Calculated properties

clean (110) face of AlAs, neutral Bi atom on As's site, lateral cell area of 1.36 nm² | r2SCAN+rVV10 | average bismuth–host bond length in the first atomic layer of the surface: 2.71 Å | average bond distance ⟨r⟩ to the surrounding host atoms for Bi in the second atomic plane: 2.67 Å | mean Bi–host bond length d_avg at a site in the third atomic layer: 2.67 Å | average Bi–host bond length in the fourth layer: 2.65 Å | mean bond length ⟨d(Bi–host)⟩ for Bi at a site in the 6th atomic layer: 2.64 Å